Crystal & Space group & System & Functional & Remark & Result \\
\hline
trigermanium tetranitride (Ge$_{3}$N$_{4}$) & P6$_{3}$/m & β-Si$_{3}$N$_{4}$ structure, (01-10)[0001] shear, other stress components relaxed & RPBE & the same calculation in r2SCAN missed its lab check & ideal shear strength (first maximum of the true stress) 11.2 GPa \\
cobalt metal (Co) & Fm-3m & sheared along [11-2] on (111), cell otherwise free to relax & RPBE & the same calculation in PBEsol missed its lab check; in PBEsol an instability sets in before the peak & ideal shear strength (first maximum of the true stress) 4.03 GPa \\
boron nitride (BN) & P6$_{3}$mc & WZ, (0001)[2-1-10] shear loading, other σ$_{ij}$ = 0 & RPBE & the same calculation in r2SCAN missed its lab check; the crystal gives way abruptly & ideal shear strength (first maximum of the true stress) 68.4 GPa \\
copper monoiodide (CuI) & F-43m & sheared along [1-10] on (111), cell otherwise free to relax & r²SCAN & this method missed its lab check; another distortion may set in much earlier & ideal shear strength (first maximum of the true stress) 2.68 GPa; τ$_{ideal}$/G 0.233 \\
In2O3 & Ia-3 & bixbyite-type structure, in shear on (011) along [100], other stresses relaxed & RPBE & the same calculation in r2SCAN missed its lab check; earlier instabilities weren't tested & ideal shear strength (first maximum of the true stress) 8.65 GPa \\
aluminium arsenide (AlAs) & F-43m & shear plane (111), shear direction [11-2], constant isotropic confining pressure 4 GPa, all other stresses relaxed, stress and strain zeroed after pressurization & RPBE & not checked against measurements & ideal shear strength (first maximum of the true stress) 4.78 GPa; engineering shear strain at peak shear stress 31.5 % \\
niobium trialuminide (NbAl$_{3}$) & I4/mmm & D0₂₂, shear (010)/[100], all other stress components relaxed & r²SCAN & this method missed its lab check & ideal shear strength (first maximum of the true stress) 26.3 GPa; τ$_{ideal}$/G 0.176 \\
tungsten(IV) sulfide (WS$_{2}$) & P6$_{3}$/mmc & 2H, (10-10)[-12-10] shear, all other stress components relaxed & optB88-vdW & the same calculation in r2SCAN+rVV10 missed its lab check; in r2SCAN+rVV10 an instability sets in before the peak & ideal shear strength (first maximum of the true stress) 11.9 GPa \\
molybdenum monophosphide (MoP) & P-6m2 & WC-type phase, under pure shear stress on (10-10) along [-12-10] & GGA-PBEsol & the same calculation in r2SCAN missed its lab check & ideal shear strength (first maximum of the true stress) 15.4 GPa \\
Cu3Sn & Pmmn & D0a structure, axes b < c < a, in shear on (010) along [001], other stresses relaxed & RPBE & the same calculation in r2SCAN missed its lab check & ideal shear strength (first maximum of the true stress) 3.76 GPa \\
boron monoarsenide (BAs) & F-43m & sheared along [100] on (001), cell otherwise free to relax & RPBE & the same calculation in r2SCAN missed its lab check & ideal shear strength (first maximum of the true stress) 33.3 GPa \\
scandium(III) nitride (ScN) & Fm-3m & sheared along [1-10] on (110), cell otherwise free to relax & r²SCAN & this method missed its lab check; in r2SCAN an instability sets in before the peak & ideal shear strength (first maximum of the true stress) 23.1 GPa; τ$_{ideal}$/G 0.152 \\
platinum cobaltate (PtCoO$_{2}$) & R-3m & delafossite structure, in shear on (0001) along [01-10], other stresses relaxed & GGA-PBEsol & the same calculation in r2SCAN missed its lab check & ideal shear strength (first maximum of the true stress) 29.4 GPa \\
HfO2 & Pca21 & polar orthorhombic structure, axes b < c < a, in shear on (001) along [100], other stresses relaxed & GGA-PBEsol & the same calculation in r2SCAN missed its lab check; the functionals may not fail in the same way & ideal shear strength (first maximum of the true stress) 6.22 GPa \\
Ru$_{2}$Al$_{3}$ & I4/mmm & Os$_{2}$Al$_{3}$-type phase, under pure shear stress on (010) along [100] & RPBE & the same calculation in r2SCAN missed its lab check; in r2SCAN an instability sets in before the peak & ideal shear strength (first maximum of the true stress) 23.6 GPa \\
dipalladium silicide (Pd$_{2}$Si) & P-62m & Fe$_{2}$P-type phase, under pure shear stress on (0001) along [-12-10] & GGA-PBEsol & the same calculation in r2SCAN missed its lab check & ideal shear strength (first maximum of the true stress) 11.4 GPa \\